Simulation summary

MACE-MPA-0 (machine-learned potential) predicts that GeSi$_3$ [No. 5] has a formation energy of 0.15 eV/atom. DFT (PBE) predicts that SnZnO$_3$ [No. 62] has a formation energy of -1.50 eV/atom. PBE+D3(BJ) predicts that InGa4P2Sb3 [R3m] (remark: doubtful: it includes the strain energy of another functional's geometry) has a formation energy of -0.14 eV/atom. DFT-LDA gives Cd$_4$SeTe$_3$ [No. 25] a formation energy of -0.40 eV/atom. DFT (PBEsol) predicts that Zr2GeSiO8 [I-4] has a formation energy of -2.95 eV/atom. BLYP gives Al$_2$In$_3$NSb$_4$ [No. 160] (remark: doubtful: it includes the strain energy of another functional's geometry) a formation energy of 0.07 eV/atom. DFT-LDA gives Pb4Sn3Se7 [R-3m] (R-3m order with 43% unlike pairs) a formation energy of -0.49 eV/atom. vdW-DF-cx gives Al$_2$Ca [No. 191] (initial space group P6/mmm) a formation energy of -0.32 eV/atom. In the lab, Al2Ca (Fd-3m) shows a formation enthalpy of -100 kJ/mol, or -0.346 eV/atom. MACE-MPA-0 (machine-learned potential) predicts that WTaC$_2$ [No. 123] has a formation energy of -0.20 eV/atom. r2SCAN meta-GGA predicts that SiGe [No. 8] (remark: doubtful: it includes the strain energy of another functional's geometry) has a formation energy of 0.02 eV/atom. DFT-LDA gives SnGeS2 [Cm] a formation energy of -0.42 eV/atom. DFT (PBEsol) predicts that Zn$_4$Ag$_2$AuPt [No. 47] has a formation energy of -0.22 eV/atom.